DFT results

Calculations on gaseous SiHCl(OH)2 with ωB97X-D3(BJ) yield a net dipole moment of 1.44 D.